Simulation summary

With r²SCAN, we obtain for interstitial Ga in amorphous HfO2 (for q = 0, averaged over cells with only the lowest-energy site of each counted) (remark: this method missed its lab check; a learned potential made the glass; charge or spin leaves the guest in some cells) a nearest-neighbor distance of Ga of 1.99 angstrom.